Calculated properties

amorphous InGaZnO4 (cooled at 3 K/ps), O atom (bonded to 2 In and 2 Zn; 2.64 Å from the defect) at an O vacancy holding one H (charge -1; as H on metal; the missing O was bonded to 3 In; nearest metals In at 1.6 Å, In at 2.1 Å, In at 2.2 Å, Ga at 2.9 Å and Ga at 3.5 Å)
functional: HSE06 on r2SCAN geometries
remark: such values missed their lab check; a learned potential made the glass; metals trap two of the electrons, and in HSE06 such forms are almost never as stable as charge +1
quadrupole coupling C_Q of ¹⁷O: 1.48 MHz